Computed values

LAK on r2SCAN geometries predicts that an O atom (bonded to 1 In, 1 Ga and 1 Zn; 3.71 Å from the defect) at an O vacancy (charge +2; the missing O was bonded to 3 In; nearest metals In at 2.3 Å, In at 2.5 Å, In at 2.7 Å, In at 3.2 Å and Ga at 3.5 Å) in amorphous InGaZnO4 cooled from the melt at 270 K/ps (remark: such values missed their lab check; a learned potential made the glass) has a ¹⁷O C_Q of 4.03 MHz. r2SCAN+rVV10 gives Co_6 on Ru(0001)-(2×2)-O (0.25 ML, hcp sites) (remark: the slab's magnetism may be an artefact; this method missed its lab check; reactions weren't searched for, so a lower one may exist) an energy of the surface-bond-breaking configuration relative to the lowest-energy intact configuration of -1.65 eV. one-shot HSE06 on r2SCAN+rVV10 orbitals and geometries gives a free-standing θ-Al2O3(001) slab (C2/m) with 6 cation layers (indexed on a 11.8 × 2.9 × 5.6 Å cell, 2×1 cell, with 1 × (3 O replaced by 2 N) on each face per 34 Å² cell) (remark: not checked against measurements; the k-mesh can miss a band edge) an IP (average of both sides) of 8.04 eV, a χ (mean of both faces) of 3.36 eV and a theoretical band gap (counting any surface states) of 4.68 eV. transition-state theory on optB88-vdW//r2SCAN+rVV10 predicts that MoCl5 adsorbed on a full inhibitor layer of thiophene (bound by thiophene → C4H3S* + ½ H2; 3.9 per nm²) on clean TiN(100) surface (1.78 nm² periodic slab model) (remark: not checked against measurements; with estimated vibrations) has an Arrhenius E_des for intact molecular desorption at 400 °C of 2.31 eV, a lg(k_des/s⁻¹), molecular desorption, T = 250 °C of -3.6, a lg(k_des/s⁻¹), molecular desorption, T = 400 °C of 1.4 and a lg(k_des/s⁻¹), molecular desorption, T = 550 °C of 4.6. r2SCAN+rVV10 gives a free-standing (100) slab of polar orthorhombic (Pca21) HfO2 with 6 cation layers (P ∥ c, 2 H2O(ads) per face, 25 Å² cell) (remark: not checked against measurements) an interlayer spacing between cation layers 1 and 2 (numbered from the surface, averaged over both faces) of 2.634 Å, an interlayer spacing between cation layers 2 and 3 (numbered from the surface, averaged over both faces) of 2.616 Å and an interlayer spacing between cation layers 3 and 4 (numbered from the surface, averaged over both faces) of 2.615 Å. r2SCAN+rVV10 predicts that PH3 on Si(100)-(2×1) bearing a NH2–H pair on every dimer in the same-side (non-alternating) arrangement along the row (undissociated, 0.85 molecules/nm²) has a surface distortion energy of 0.01 eV, an E_def(adsorbate) of 0.00 eV, an interaction energy of the deformed adsorbate and surface of -0.22 eV, an adsorption energy contribution from nonlocal vdW correlation of -0.12 eV, an adsorption-induced change in zero-point energy of 0.03 eV and a highest-frequency harmonic mode of the adsorbate of 2420 1/cm. ωB97M-V/SMD//B3LYP-D4 gives the aqueous cleavage of the Si-O bond of Si(OH)2F-OSiH3 (a cluster model of SiO2) by NH3 (3 further explicit waters, etchant at 1 mol/L, associative path) (remark: this method missed its lab check) an electronic energy change from the isolated reactants to intermediate 3 (adduct) of -8.5 kJ/mol, a relative electronic energy of TS4 (Si–O bond breaking, separated reactants set to zero) of -2.3 kJ/mol and an E_elec(PC) rel. to isolated reactants of -49.0 kJ/mol. HSE06 on r2SCAN+rVV10 geometries predicts that brookite TiO2 with 2 Al substituting for Ti and 1 O vacancy per 8 formula units (most stable arrangement identified, cell fully relaxed at 0 GPa) (remark: the same calculation in r2SCAN+rVV10 missed its lab check; a lower form of the rutile cell exists; a lower form of the brookite cell exists; these methods wrongly put other TiO2 phases below rutile; the brookite cell's phonons weren't tested) has a total energy with respect to the rutile phase of -47.3 meV per formula unit. CCSD(T)//ωB97X-D3(BJ) gives the gas-phase ligand exchange MoOCl4 + Si2H6 → MoH(O)Cl3 + SiH3SiH2Cl (remark: not checked against measurements) a H(products) − H(reactants) at 298 K of -35.1 kJ/mol. r²SCAN predicts that Si migration by the vacancy mechanism in RuAl (space group Pm-3m) (on Al's site, paired with a vacancy of Al, rich limits set by the pure elements or spontaneous vacancies, ignoring other compounds) (remark: this method missed its lab check; a structure wasn't relaxed in its final electronic state; an upper bound; the vacancy wasn't relaxed in its final electronic state; diffusion in real samples may be far faster) has an activation energy of diffusion with equilibrium vacancies, Ru-rich of 5.61 eV and an activation energy of diffusion with equilibrium vacancies, Al-rich of 7.03 eV. optB88-vdW//r2SCAN+rVV10 predicts that the reaction [C4H7O2]* + MoCl5 → Cl* + [C4H7O2]MoCl4 at a full inhibitor layer of butanoic acid (bound by nPrCOOH + OH* → C4H7O2* + H2O; 3.4 per nm²) on a-SiO2 slab with 4.1 surface OH per nm² (1.45 nm² periodic slab model) (remark: not checked against measurements; an unconfirmed saddle; one patch of a glass that a learned potential made; the slab has a lower form) has a transition-state energy relative to the separated reactants of 0.42 eV and an activation barrier from the adsorbed state of 1.85 eV. PBEsol ΔSCF on r2SCAN+rVV10 geometries predicts that a surface Si atom (bonded to 3 N, and to O of the adsorbate; 0.1 Å below the adsorbate-free surface's top heavy atom) beside reacted MeOH (split into CH3O (on Si) and H (on N)) on clean β-Si3N4(0001) surface (θ = 0.67 nm⁻²) (remark: its lab check passed, but had no case like this; the surface is metastable, as it has a lower form; other products may be lower) has a Si 2p3/2 binding energy (referenced to the vacuum level of the adsorbate-free surface, calibrated to one measured line) of 107.19 eV and a binding energy offset of the silicon 2p3/2 photoemission peak from the substrate's own peak of 0.46 eV. rev-vdW-DF2 gives CHOH* → HCO* + H* on Rh(211) (remark: this method missed its lab check) an Ea from the adsorbed reactant of 0.64 eV. PBE0-D3(BJ)//ωB97X-D3(BJ) gives the splitting of a free TeS2 molecule into neutral TeS and S fragments (remark: not checked against measurements) a BDE(0 K) of 2.56 eV. harmonic transition-state theory on r2SCAN+rVV10//rev-vdW-DF2 gives CHCO* → CHC* + O* on W(110) (remark: the same calculation in rev-vdW-DF2 missed its lab check on barriers) a lg(k_fwd/s⁻¹) at 200 °C of 4.6, a lg(k_fwd/s⁻¹) at 300 °C of 6.0, a lg(k_fwd/s⁻¹) at 400 °C of 7.1 and a log10 of the reverse rate constant in s⁻¹ at 300 °C, per site at unit coverages of -14.2. rev-vdW-DF2 predicts that the MoSi2(10-11) surface reaction SiFI3* → SiFI2* + I* (hexagonal crystal structure, Si-terminated slab) (remark: this method missed its lab check) has an Ea from the adsorbed reactant of 0.51 eV and a saddle-point energy with respect to the gaseous reactant of -0.18 eV. DFT-LDA predicts that monoclinic (P21/c) ZrO2 with Al on 6.25% of the cation sites and compensating vacancies on 1.56% of the O sites (clamped to the polar phase's (111) plane at +2% biaxial strain, in its own lowest orientation, one quasi-random Zr30Al2O63 cell) (remark: not checked against measurements) has a one third of the trace of the static dielectric tensor at fixed strain of 21.1, an out-of-plane static permittivity at fixed strain, long axis about 55° and twofold axis about 55° from the film normal, with the normal inside the obtuse monoclinic angle of 20.6, an average high-frequency dielectric constant ε∞ of 5.35, a smallest principal component of the clamped static dielectric tensor of 18.0, an intermediate principal low-frequency dielectric constant at constant strain, ionic plus electronic of 21.6 and a highest principal static relative permittivity at constant strain of 23.7. HSE06+rVV10 on r2SCAN+rVV10 geometries predicts that one Na atom on free-standing pristine monolayer 1H-MoTe2 (where it lands, in a periodic sheet of 63 atoms) (remark: the spin state depends on the k-mesh) has an E_HOMO vs. vacuum level on the side with the atom of -3.58 eV and a LUMO energy referenced to vacuum at the atom-bearing face of -3.09 eV. PBE0-D3(BJ)//ωB97X-D3(BJ) predicts that the gas-phase dissociative ionization e⁻ + InMe(NHtBu) → In(NHtBu)⁺ + CH3 + 2 e⁻ (remark: not checked against measurements) has a thermodynamic threshold energy at 0 K of 7.82 eV. HSE06 (partly with r2SCAN force constants) + T-matrix and Boltzmann transport gives substitutional H on the Sb site in cubic gallium antimonide (charge state -2, H relaxed off-center, resembling an interstitial–vacancy pair, free-carrier scattering neglected) (remark: the same calculation in r2SCAN missed its lab check on dopants that give free carriers; the defect's scattering is probably a little low; from a small supercell, whose images affect the defect strongly; rough, as an atom is too loosely held to be harmonic) a concentration of defects at which the phonon thermal conductivity at 300 K falls by 10% of 6.9e+17 cm⁻³ and a concentration of defects at which the phonon thermal conductivity at 300 K falls by 50% of 1.4e+19 cm⁻³. HSE06 on r2SCAN geometries predicts that an O atom (bonded to 3 In and 1 Zn; 3.14 Å from the defect) at an O vacancy (charge +2; the missing O was bonded to 3 In and 1 Zn; nearest metals In at 2.4 Å, Zn at 2.5 Å, In at 2.6 Å, In at 2.6 Å and In at 3.4 Å) in amorphous In-Ga-Zn oxide (In:Ga:Zn = 2:1:1) (remark: such values missed their lab check; a learned potential made the glass) has a ¹⁷O C_Q of -2.98 MHz. r2SCAN-D4/SMD//B3LYP-D4 with no outer waters gives the aqueous equilibrium [VO(OH)3] + H2O2 + H2O ⇌ [VO(O2)(OH)(H2O)3] (ligand, in any protonation state: peroxide) (remark: not checked against measurements, and ωB97M-V/SMD's mean absolute error on binding constants is 8.1 log units) a logarithmic equilibrium constant log K at 25 °C of -1.8. PBE0-D3(BJ)/SMD//B3LYP-D4 with 12 explicit outer waters gives the formation of [Cu(C4H4NO2)(H2O)4]⁺ from [Cu(H2O)6]²⁺ and C4H4NO2⁻ with release of 2 H2O in aqueous solution (ligand, in any protonation state: succinimidate) (remark: the same calculation in ωB97M-V/SMD missed its lab check; the method's mean absolute error on like measurements is 2.2 log units; a structure keeps a stray imaginary mode) a base-10 logarithm of the binding constant K at 25 °C of 9.8. one-shot HSE06 on r2SCAN+rVV10 orbitals and geometries predicts that a free-standing (001) film of 6 cation layers cut from polar orthorhombic (Pca21) Hf0.5Zr0.5O2 (polar axis c, Hf and Zr in alternate planes, in-plane lattice relaxed, with areas as cut, bare, faces named by its polarization as cut) (remark: not checked against measurements; the film left that phase as it relaxed, and what it became depends on the search; the k-mesh can miss a band edge) has an ionization potential of the positively poled surface of 9.11 eV, an E_vac − E_VBM at the negative polar surface of 9.10 eV, a χ (P⁺ surface) of 3.02 eV, an EA (negative polar face) of 3.01 eV and a theoretical band gap (counting any surface states) of 6.09 eV.